1. a-SiO$_2$ with a surface OH coverage of 4.1 per nm², tris(dimethylamino)silane adsorbed on a full inhibitor layer of (dimethylamino)trimethylsilane (bound by SiMe3(NMe2) + H* → SiC3H9* + C2H7N; 2.8 per nm²), less one molecule per cell,, A = 1.45 nm², P = 10 Pa: transition-state theory on ωB97M-V//r2SCAN+rVV10 (remark: not checked against measurements; one patch of a glass that a learned potential made; the slab has a lower form; with estimated vibrations) log10 of the equilibrium fractional coverage by the intact molecule, ignoring reactions (250 °C) -7.4
2. Mo(C2H4)F4 adsorbed on Mo(110): optB88-vdW//rev-vdW-DF2 (remark: the same calculation in rev-vdW-DF2 missed its lab check; some starts fell apart, so it may be short-lived) formation energy (against Mo(s), CH4(g), HF(g) and H2(g)) -3.22 eV
3. Pca2₁ HfO$_2$ with 6.25% La on cation sites, compensated by vacancies on 1.56% of O sites, (001) film with ε$_{xx}$ = ε$_{yy}$ = -3% in the film plane, one quasirandom Hf$_{30}$La$_2$O$_{63}$ supercell, monodomain, index 1 for the long axis, index 3 for the polarization direction relative to fluorite: r2SCAN+rVV10 (remark: not checked against measurements; functionals disagree widely) piezoelectric constant e33 -0.29 C/m²
4. interstitial O in amorphous In-Ga-Zn oxide (In:Ga:Zn = 3:1:1), at a site where it rests at charge 0 as a peroxide ion, with O bonded to Ga at 1.89 Å, In at 2.23 Å, and O bonded to Zn at 2.03 Å, In at 2.24 Å: DD-PBE0 (remark: a learned potential made the glass; not checked against measurements, and a related check on crystals missed; one site in one model) transition level below conduction band (0/-2) 0.79 eV, transition level above valence band (0/-2) 2.29 eV